First-principles data

Q: What does PET-OMat-S (machine-learned potential) give for Y2Pt4PbGe (space group P-3m1, trigonal) (superlattice with 1/1 periodicity)?
A: The Debye temperature ΘD from the average sound velocity is 191.2 K.

Q: What does PET-OMat-S (machine-learned potential) give for NbMo5 (space group C2/m)?
A: The Debye temperature ΘD from the average sound velocity is 419.4 K.

Q: What does PET-OMat-S (machine-learned potential) give for LaZrMn4 (space group F-43m, cubic) (superlattice with 1/1 periodicity)?
A: The Debye temperature ΘD from the average sound velocity is 225.9 K.

Q: What does PBEsol give for MgZnSi (space group Pmmn, orthorhombic) (superlattice with 2/2 periodicity)?
A: The Debye temperature ΘD from the average sound velocity is 385.9 K.

Task: estimate the r2SCAN result for VPdPt (space group Pmmn, orthorhombic) (superlattice with 2/2 periodicity).
Answer: Debye temperature ΘD from the average sound velocity 371.0 K

Q: What does PBEsol give for SrGeN (space group P4/nmm, tetragonal)?
A: The Debye temperature ΘD from the average sound velocity is 323.8 K.

Task: estimate the PET-OMat-S (machine-learned potential) result for Zr2Ti2Mn3Rh (space group P4mm, tetragonal) (superlattice with 2/2 periodicity) (remark: doubtful: it relaxed to a cell whose proportions differ from the given one's by over 8%).
Answer: Debye temperature ΘD from the average sound velocity 361.4 K

Task: estimate the PBEsol result for Ca6Mg2CN (space group P4/mmm, tetragonal) (superlattice with 1/1 periodicity).
Answer: Debye temperature ΘD from the average sound velocity 394.6 K

Task: estimate the HSE06 result for HfTiCr4 (space group F-43m, cubic) (superlattice with 1/1 periodicity).
Answer: Debye temperature ΘD from the average sound velocity 399.9 K

Q: What does MACE-MPA-0 (machine-learned potential) give for CoVSe3 (space group P21/m, monoclinic)?
A: The Debye temperature ΘD from the average sound velocity is 290.1 K.

Task: estimate the PBEsol result for MoWB (space group P4/mbm, tetragonal) (superlattice with 1/1 periodicity).
Answer: Debye temperature ΘD from the average sound velocity 504.6 K

Q: What does r2SCAN give for RbZnAs (space group P63/mmc, hexagonal)?
A: The Debye temperature ΘD from the average sound velocity is 257.3 K.

Task: estimate the EAM (force field) result for TaAgCu2 (space group I4/mmm, tetragonal).
Answer: Debye temperature ΘD from the average sound velocity 226.6 K

Task: estimate the PBEsol result for Ca2ZnCdP2 (space group P2/m, monoclinic) (superlattice with 2/2 periodicity).
Answer: Debye temperature ΘD from the average sound velocity 321.8 K

Task: estimate the PET-OMat-S (machine-learned potential) result for HfTaSi (space group Pnma, orthorhombic).
Answer: Debye temperature ΘD from the average sound velocity 342.6 K

Task: estimate the SevenNet-l3i5 (machine-learned potential) result for MgZnC (space group F-43m) (1 + 1 superlattice).
Answer: Debye temperature ΘD from the average sound velocity 573.1 K

Q: What does PET-OMat-S (machine-learned potential) give for AgSbSe (space group Pnma, orthorhombic)?
A: The Debye temperature ΘD from the average sound velocity is 145.2 K.

Task: estimate the PBEsol result for Hf4ZnSn (space group P4/mmm, tetragonal) (superlattice with 1/1 periodicity).
Answer: Debye temperature ΘD from the average sound velocity 229.3 K

Q: What does PBEsol give for W2SiGe3 (space group Amm2)?
A: The Debye temperature ΘD from the average sound velocity is 497.3 K.

Q: What does PET-OMat-S (machine-learned potential) give for YLuNi4Sb2 (space group P-6m2) (1 + 1 superlattice)?
A: The Debye temperature ΘD from the average sound velocity is 303.9 K.

Task: estimate the PET-MAD-S 1.6 (machine-learned potential) result for BaSrCu2Ge4 (space group Amm2, orthorhombic) (superlattice with 1/1 periodicity).
Answer: Debye temperature ΘD from the average sound velocity 302.7 K

Task: estimate the PBEsol result for Ti2MgZnGa2 (space group P-3m1, trigonal) (superlattice with 2/2 periodicity).
Answer: Debye temperature ΘD from the average sound velocity 468.6 K

Q: What does PET-OMat-S (machine-learned potential) give for Gd2VAsO8 (space group I-4m2, tetragonal) (superlattice with 1/1 periodicity)?
A: The Debye temperature ΘD from the average sound velocity is 402.2 K.